Simulation summary

Calculations on IrRhO4 (Cmmm) with DFT-LDA (remark: doubtful: it includes the strain energy of another functional's geometry) yield a ΔH_mix relative to RhO2 (P42/mnm) and IrO2 (P42/mnm) of -23.59 meV/atom.